Computed values

| crystal | symmetry | system | functional | remark | result |
|---|---|---|---|---|---|
| SrS3 | Aea2 | - | SevenNet-0 (machine-learned potential) | doubtful: it relaxed to a cell whose proportions differ from the given one's by over 8% | arithmetic mean of the Voigt and Reuss shear moduli 4.68 GPa; Young's modulus (Voigt–Reuss–Hill average) 13.30 GPa; Poisson's ratio (Hill) 0.421; polycrystalline longitudinal sound velocity 3.436 km s⁻¹; transverse wave speed c_T in a polycrystalline solid 1.267 km s⁻¹; Θ_D (elastic) 144.2 K |
| Cd2SnSiP4 | I-4 | (100) surface, 8.6 Å film | DFT (PBEsol) | - | conduction band minimum below the vacuum level 4.2 eV |
| CaMnOS(1 0 0) slab | Cmc2_1 | 5.6 Å film | HISS | not the ground state | ionization potential 5.0 eV |
| Ti2Sn(0 0 1) slab | Pnma | 8.6 Å film | r2SCAN meta-GGA | - | density of states within about 0.2 eV of the Fermi energy 1.265 states/eV per atom |
| ZnCd3SSe2Te | Amm2 | - | DFT (PBEsol) | - | average nearest-neighbor distance around Zn (CN = 4) 2.489 angstrom |
| UPdSb2 | P4/nmm | - | mBEEF | - | density of states within about 0.4 eV of the Fermi energy 0.894 states/eV per atom; maximum local spin moment 2.179 μB |
| BaPdIn | C2/m | (001) surface, 5.7 Å film | PET-OMat-S (machine-learned potential) | - | surface energy per unit area 0.3 J/m2 |
| SnSi7C2 | Cm | neutral Si vacancy (site 2 of 7), 30-atom cell, from the pure elements | r2SCAN meta-GGA | - | formation energy 2.4 eV |
| Li5NBr2(0 1 0) slab | Immm | 14.9 Å film | MS1 | doubtful: it includes the strain energy of another functional's geometry | surface energy per unit area 0.4 J/m2 |
| LiTaCoAl | F-43m | neutral Ta vacancy, 32-atom cell, from the pure elements | vdW-DF2 | doubtful | formation energy 1.5 eV |
| La3BiSe2(10-10) slab | P-3m1 | 7.6 Å film | r2SCAN+D3(BJ)-ATM | - | surface energy per unit area 1.1 J/m2 |
| Bi3InTe6(1 1 0) slab | Cmc2_1 | 9.6 Å film | HSE06 hybrid DFT | - | computed lowest direct bandgap 1.491 eV |